Mn3Sb2As (Cmcm)
functional: DFT (r2SCAN)
site magnetic moment (max.): 3.82 Bohr magnetons
magnetic polarization J: 1.07 T
magnitude of the spin polarisation P at the Fermi energy: 8 %
energetic preference for ferromagnetism over the lowest-lying alternative ordering: 10 meV per magnetic atom

YZrSb (I4/mmm)
functional: DFT (r2SCAN)
remark: the magnetic order is undecided
site magnetic moment (max.): 0.10 Bohr magnetons
magnetic polarization J: 0.06 T
magnitude of the spin polarisation P at the Fermi energy: 26 %
energetic preference for ferromagnetism over the lowest-lying alternative ordering: 0.0 meV per magnetic atom

CsNiTiOF5 (Imma)
functional: r2SCAN+U
site magnetic moment (max.): 1.75 Bohr magnetons
magnetic polarization J: 0.00 T
energetic preference for ferromagnetism over the lowest-lying alternative ordering: -7 meV per magnetic atom

KCrOF2 (Pmma)
functional: DFT-PBE
site magnetic moment (max.): 2.07 Bohr magnetons
magnetic polarization J: 0.00 T
energetic preference for ferromagnetism over the lowest-lying alternative ordering: -188.7 meV per magnetic atom

CsVF3 (R-3m)
functional: hybrid DFT (HSE06)
site magnetic moment (max.): 2.27 Bohr magnetons
magnetic polarization J: 0.00 T
energetic preference for ferromagnetism over the lowest-lying alternative ordering: -71 meV per magnetic atom

Sc4OsCl5 (C2/m)
functional: DFT (r2SCAN)
site magnetic moment (max.): 0.12 Bohr magnetons
magnetic polarization J: 0.00 T
magnitude of the spin polarisation P at the Fermi energy: 0.0 %
energetic preference for ferromagnetism over the lowest-lying alternative ordering: 2 meV per magnetic atom

Ca3Sn2 (P4/mbm)
functional: DFT (r2SCAN)
site magnetic moment (max.): 0.07 Bohr magnetons
magnetic polarization J: 0.04 T
magnitude of the spin polarisation P at the Fermi energy: 60 %
energetic preference for ferromagnetism over the lowest-lying alternative ordering: 21 meV per magnetic atom

CrSiSe3 (R-3)
functional: r2SCAN+rVV10
site magnetic moment (max.): 2.92 Bohr magnetons
magnetic polarization J: 0.00 T
energetic preference for ferromagnetism over the lowest-lying alternative ordering: -4 meV per magnetic atom

FeTiSiO5 (C2/c)
functional: DFT (r2SCAN)
site magnetic moment (max.): 3.53 Bohr magnetons
magnetic polarization J: 0.00 T
energetic preference for ferromagnetism over the lowest-lying alternative ordering: -17 meV per magnetic atom

GdBiSe3 (R3m)
functional: r2SCAN+rVV10
site magnetic moment (max.): 6.98 Bohr magnetons
magnetic polarization J: 0.00 T
energetic preference for ferromagnetism over the lowest-lying alternative ordering: -1 meV per magnetic atom

GdBiO2Br2 (P4mm)
functional: r2SCAN+rVV10
site magnetic moment (max.): 6.86 Bohr magnetons
magnetic polarization J: 0.00 T
energetic preference for ferromagnetism over the lowest-lying alternative ordering: -1 meV per magnetic atom

GdBeSi (P63/mmc)
functional: DFT (r2SCAN)
site magnetic moment (max.): 7.21 Bohr magnetons
magnetic polarization J: 1.64 T
magnitude of the spin polarisation P at the Fermi energy: 39 %
energetic preference for ferromagnetism over the lowest-lying alternative ordering: 27 meV per magnetic atom

GdScAu2 (Fm-3m)
functional: DFT (r2SCAN)
site magnetic moment (max.): 7.12 Bohr magnetons
magnetic polarization J: 0.00 T
magnitude of the spin polarisation P at the Fermi energy: 0.0 %
energetic preference for ferromagnetism over the lowest-lying alternative ordering: -21 meV per magnetic atom

Ni3O4 (I4/mmm)
functional: r2SCAN+U
remark: the magnetic order is undecided
site magnetic moment (max.): 1.55 Bohr magnetons
magnetic polarization J: 0.70 T
magnitude of the spin polarisation P at the Fermi energy: 100 %
energetic preference for ferromagnetism over the lowest-lying alternative ordering: 2 meV per magnetic atom

Sr2VReO6 (I4/mmm)
functional: DFT (r2SCAN)
site magnetic moment (max.): 1.13 Bohr magnetons
magnetic polarization J: 0.00 T
magnitude of the spin polarisation P at the Fermi energy: 0.0 %

ScMnCo2 (Fm-3m)
functional: DFT (r2SCAN)
site magnetic moment (max.): 3.24 Bohr magnetons
magnetic polarization J: 0.98 T
magnitude of the spin polarisation P at the Fermi energy: 42 %
energetic preference for ferromagnetism over the lowest-lying alternative ordering: 72 meV per magnetic atom

Cs2Co2O5 (C2/m)
functional: r2SCAN+U
site magnetic moment (max.): 2.77 Bohr magnetons
magnetic polarization J: 0.00 T
energetic preference for ferromagnetism over the lowest-lying alternative ordering: -466.3 meV per magnetic atom

Co2MnWO6 (R3)
functional: r2SCAN+U
remark: the magnetic order is undecided
site magnetic moment (max.): 4.11 Bohr magnetons
magnetic polarization J: 0.00 T
energetic preference for ferromagnetism over the lowest-lying alternative ordering: -23.3 meV per magnetic atom

Ba2CrMoO6 (P63mc)
functional: DFT (r2SCAN)
site magnetic moment (max.): 2.17 Bohr magnetons
magnetic polarization J: 0.17 T
energetic preference for ferromagnetism over the lowest-lying alternative ordering: 15 meV per magnetic atom

FeNiB2 (Amm2)
functional: DFT (r2SCAN)
site magnetic moment (max.): 1.80 Bohr magnetons
magnetic polarization J: 0.00 T
magnitude of the spin polarisation P at the Fermi energy: 0.0 %
energetic preference for ferromagnetism over the lowest-lying alternative ordering: -11 meV per magnetic atom

Na2CrCl4 (Ibam)
functional: r2SCAN+U
site magnetic moment (max.): 3.34 Bohr magnetons
magnetic polarization J: 0.00 T
energetic preference for ferromagnetism over the lowest-lying alternative ordering: -38 meV per magnetic atom

Cs12Cr5O16F7 (R3)
functional: r2SCAN+U
remark: the magnetic order is undecided
site magnetic moment (max.): 2.39 Bohr magnetons
magnetic polarization J: 0.04 T
energetic preference for ferromagnetism over the lowest-lying alternative ordering: 0.0 meV per magnetic atom

Sc2TcO5 (Cmcm)
functional: DFT (r2SCAN)
site magnetic moment (max.): 1.58 Bohr magnetons
magnetic polarization J: 0.00 T
energetic preference for ferromagnetism over the lowest-lying alternative ordering: -5 meV per magnetic atom

KCuF4 (P4/mbm)
functional: r2SCAN+rVV10
site magnetic moment (max.): 1.12 Bohr magnetons
magnetic polarization J: 0.00 T
energetic preference for ferromagnetism over the lowest-lying alternative ordering: -208.1 meV per magnetic atom

BaTiVF7 (Cc)
functional: DFT (r2SCAN)
site magnetic moment (max.): 2.13 Bohr magnetons
magnetic polarization J: 0.00 T
energetic preference for ferromagnetism over the lowest-lying alternative ordering: -6.4 meV per magnetic atom

dimanganese arsenide (Mn2As) (P4/nmm)
functional: DFT (r2SCAN)
remark: the magnetic order is undecided
site magnetic moment (max.): 3.99 Bohr magnetons
magnetic polarization J: 0.00 T
magnitude of the spin polarisation P at the Fermi energy: 0.0 %
energetic preference for ferromagnetism over the lowest-lying alternative ordering: -121 meV per magnetic atom
experiment: ordered moment 3.5 μB (Cu2Sb (C38) type, for Mn, 298 K, B site, neutron diffraction)

Ni7O8 (P21/m)
functional: r2SCAN+U
site magnetic moment (max.): 1.66 Bohr magnetons
magnetic polarization J: 0.00 T
energetic preference for ferromagnetism over the lowest-lying alternative ordering: -77 meV per magnetic atom

RhPtGa (Pnma)
functional: DFT (r2SCAN)
site magnetic moment (max.): 0.26 Bohr magnetons
magnetic polarization J: 0.09 T
magnitude of the spin polarisation P at the Fermi energy: 10 %
energetic preference for ferromagnetism over the lowest-lying alternative ordering: 7.7 meV per magnetic atom

Co3Pt (Pmm2)
functional: DFT (r2SCAN)
site magnetic moment (max.): 2.08 Bohr magnetons
magnetic polarization J: 1.46 T
magnitude of the spin polarisation P at the Fermi energy: 60 %
energetic preference for ferromagnetism over the lowest-lying alternative ordering: 101.4 meV per magnetic atom
experiment: Co3Pt (hexagonal, P63/mmc): saturation magnetisation 1.382 T

Li3Ti3Cl14 (P1)
functional: r2SCAN+rVV10
remark: the magnetic order is undecided
site magnetic moment (max.): 0.74 Bohr magnetons
magnetic polarization J: 0.02 T
energetic preference for ferromagnetism over the lowest-lying alternative ordering: 0.0 meV per magnetic atom

CmTeCl (P4/nmm)
functional: r2SCAN+rVV10
site magnetic moment (max.): 6.80 Bohr magnetons
magnetic polarization J: 1.03 T
energetic preference for ferromagnetism over the lowest-lying alternative ordering: 1 meV per magnetic atom

GdNi3Sn2 (P6/mmm)
functional: DFT-PBE
site magnetic moment (max.): 6.99 Bohr magnetons
magnetic polarization J: 0.79 T
magnitude of the spin polarisation P at the Fermi energy: 4 %
energetic preference for ferromagnetism over the lowest-lying alternative ordering: 1 meV per magnetic atom